Crystal & Space group & Functional & Mean phonon thermal conductivity κ$_{ph}$ at a temperature of 300 K [W/(m·K)] & Directionally averaged lattice thermal conductivity at 300 K without isotope scattering [W/(m·K)] \\
\hline
Al$_{4}$P$_{3}$N & #215 & PET-MAD-S 1.6 (machine-learned potential) & 71.96 & 71.97 \\